[transition-state theory on r2SCAN+rVV10] clean Ru(0001) surface, HfCl4 adsorbed on a full inhibitor layer of iodoethane (bound by EtI → C2H4* + I* + ½ H2; 2.5 per nm²), 1.57 nm² cell, gas at 10 Pa (remark: not checked against measurements; the inhibitors move aside, over an unknown barrier; with estimated vibrations): log10 of the equilibrium fractional coverage by the intact molecule at 250 °C, ignoring reactions = -8.5
[transition-state theory on HSE06-D3(BJ)//r2SCAN+rVV10] a-SiO2 with an OH site density of 4.1 sites/nm², Mo(CO)6 adsorbed on a full inhibitor layer of butyltrihydroxysilane (bound by Si(nBu)(OH)3 + H* → SiC4H11O2* + H2O; 2.8 per nm²), 1.45 nm² cell, gas at 10 Pa (remark: not checked against measurements; one patch of a glass that a learned potential made; the slab has a lower form; with estimated vibrations): log10 of the equilibrium fractional coverage by the intact molecule at 250 °C, ignoring reactions = -6.5
[transition-state theory on HSE06-D3(BJ)//r2SCAN+rVV10] β-Si3N4(0001) surface with OH and NH densities of 6.0 and 6.0 nm⁻², respectively, H2 adsorbed on a full inhibitor layer of bis(dimethylamino)dimethylsilane (bound by SiMe2(NMe2)2 + H* → SiC4H12N* + C2H7N; 2.0 per nm²), 1.50 nm² cell, gas at 10 Pa (remark: r2SCAN+rVV10 missed its lab check on layers' densities and losses; the slab has a lower form): log10 of the equilibrium fractional coverage by the intact molecule at 250 °C, ignoring reactions = -6.1
[transition-state theory on r2SCAN+rVV10] clean Cu(111) surface, CF3C2H4SH adsorbed, 0.88 nm² cell, gas at 10 Pa: log10 of the equilibrium fractional coverage by the intact molecule at 250 °C, ignoring reactions = -4.7
[transition-state theory on optB88-vdW//r2SCAN+rVV10] bare W(110), bis(tert-butylimido)bis(dimethylamido)molybdenum adsorbed on a full inhibitor layer of butylphosphonic acid (bound by BuPO3H2 → PC4H10O3* + ½ H2; 5.4 per nm²), 1.48 nm² cell, gas at 10 Pa (remark: not checked against measurements; the reference layer relaxed to a lower form; with estimated vibrations): log10 of the equilibrium fractional coverage by the intact molecule at 250 °C, ignoring reactions = -7.2
[transition-state theory on rev-vdW-DF2//r2SCAN+rVV10] amorphous Al2O3 with 7.2 OH per nm², MoCl5 adsorbed on a full inhibitor layer of CF3C2H4SH (bound by CF3C2H4SH + OH* → C3H4SF3* + H2O; 2.7 per nm²), less one molecule per cell,, 1.11 nm² cell, gas at 10 Pa (remark: not checked against measurements; one patch of a glass that a learned potential made; the slab has a lower form; with estimated vibrations): log10 of the equilibrium fractional coverage by the intact molecule at 400 °C, ignoring reactions = -2.9